Calculated properties

With DFT (r2SCAN), we obtain for the (105) surface of Ba3Gd2O7 in I4/mmm (ending in half a plane of Ba over BaGd2O2 and, on the other side, ending in half a plane of Ba over 5 O) a mean surface excess energy per unit area of 0.79 J/m² and a half the trace of the mean surface stress tensor (tensile positive) of -0.4 N/m.

With r2SCAN with HSE06 band edges, we obtain for potassium incorporated on the barium sublattice (K_Ba) in orthorhombic Ba₂SiO₄ (site 4c at 0.34 0.25 0.92) (remark: further charges may be stable) a ZPL (e⁻ capture at q = 0) of 5.30 eV, a Franck–Condon shift for electron capture at charge 0 of 1.24 eV, an average phonon energy ⟨ħω⟩ for electron trapping at a defect of charge 0 of 60 meV, a lower-bound Huang-Rhys factor for capture of an electron by the defect with charge 0 of 20.8, a classical barrier for electron capture by multiphonon emission at a center of charge 0 of 3.32 eV and an emission maximum assuming radiative electron capture by a center of charge 0 of 4.06 eV.

With r2SCAN with HSE06 band edges, we obtain for germanium incorporated on the arsenic sublattice (Ge_As) in Ti₂RhIrAs₂ in Pm (site 1b at 0.62 0.5 0.38) a transition level ε(0/-) measured from the VBM of 0.02 eV and a transition level ε(0/-) measured down from the CBM of 1.71 eV.

With r2SCAN+rVV10, we obtain for a statistically disordered mixed crystal of GaₓAl₁₋ₓSb (x = 0.756) in F-43m an average volume per atom of 28.6 Å^3/atom.

Calculations on RbReO2F4 in P-421m with r2SCAN+rVV10 yield a geometric thickness of one layer (without vdW radii) of 7.96 Å, a monolayer strain on release from the crystal of 1.1 %, a centre-to-centre layer separation in the crystal of 9.45 Å and a closest atomic contact between neighboring layers of 2.91 Å.

Calculations on a statistically disordered mixed crystal of BaZrₓBi₁₋ₓO₃ (x = 0.5) in Pm-3m with DFT (r2SCAN) yield a heat of mixing of 8.4 meV atom⁻¹, a symmetric Margules parameter W of 0.167 eV per shared site, a density ρ of 7.10 g/cm^3 and a relative excess volume V^E/V_Vegard of -0.5 %.

Calculations on the NdAu₂Ge₂(101) surface in I4/mmm (Au termination above Ge) with DFT (r2SCAN) yield a work function of 4.73 eV.

Calculations on the CoB₂S₄O₁₆(10-2) surface in P2₁/c (half a layer of O termination above half a layer of O and S) with r2SCAN+U yield a surface energy per unit area of 0.20 J/m².